DFT results

HSE06//r²SCAN+rVV10 predicts that the removal of one surface atom as H2O(g) on rearranged form of bare β-Ga2O3(010), after adsorbing 10.2 HBr per nm² (1.37 nm² cell) (remark: not checked against measurements; a rebuilt layer, which a real surface needn't reach; an upper bound) has a removal energy (at the easiest site found, with any ligands taken from the surface) of 1.15 eV.

r²SCAN+rVV10 predicts that the etch step (*Ge)2(*SiBr)GeBr → (*Ge)2GeBr2 + *Si (Br moving from its neighbour; once the site has reacted with 1 Br2) on bare Si0.5Ge0.5(100), with buckled dimers (p(2×2)) (1.22 nm² cell) (remark: this method missed its lab check on barriers; a higher saddle may lie on the way; one random arrangement of the alloy; other bonds change too; the product isn't quite the equation's; the saddle covers only a later part of the step; the saddle covers only part of the step) has a reverse barrier of 0.18 eV.

r2SCAN predicts that interstitial H in amorphous InGaZnO4 (cooled at 270 K/ps) (mean over sites) (remark: a learned potential made the glass; not checked against measurements) has a lowest single-hop barrier (charge +1, the proton moves to another O) of 0.69 eV.

r2SCAN predicts that an In atom (bonded to 5 O; 3.60 Å from the defect) at an O vacancy (charge 0; the missing O was bonded to 1 In and 2 Ga; nearest metals Ga at 2.0 Å, In at 2.1 Å, Ga at 2.3 Å, In at 2.4 Å and In at 3.2 Å) in amorphous In-Ga-O with In:Ga = 2:1 (remark: not checked against measurements; a learned potential made the glass; with the core hole its sign may differ) has an initial-state In 1s binding-energy shift (relative to its element's mean in the defect-free film) of -0.13 eV and an initial-state In 1s binding-energy shift (relative to the same atom without the defect) of 0.02 eV.

r2SCAN predicts that Ti on W's site in amorphous W2N (mean over sites) (remark: not checked against measurements; a learned potential made the glass; some hops don't start from their lowest state; sites were chosen for an easy hop of the host's atom) has a barrier to hop into a neighbouring W vacancy of 0.81 eV.

LAK on r²SCAN geometries gives an O atom (neighbours In at 2.11 Å (which has 5 O), In at 2.14 Å (4 O), In at 2.18 Å (6 O); 3.23 Å from the defect) at an O vacancy (charge +1; the missing O was bonded to 4 In; nearest metals In at 1.9 Å, In at 2.1 Å, In at 2.3 Å, In at 2.8 Å and Zn at 3.8 Å) in amorphous In-Ga-Zn oxide (In:Ga:Zn = 3:1:1) (remark: a learned potential made the glass; the structure isn't a minimum in HSE06; this form is never the stable one in HSE06) a net s spin on the atom (in its PAW sphere) of 0.007 electrons and a net p spin on the atom (in its PAW sphere) of 0.083 electrons.

RPBE gives Ta(110) with a top layer of composition Ta0.75Ti0.25 (remark: the added element's arrangement is assumed) a work function of 4.51 eV.

CCSD(T)//ωB97X-D3(BJ) gives the gas-phase dissociative ionization e⁻ + SiMe2(iBu) → SiMe(iBu) + CH3⁺ + 2 e⁻ (remark: not checked against measurements) a thermochemical threshold energy at 0 K of 12.44 eV.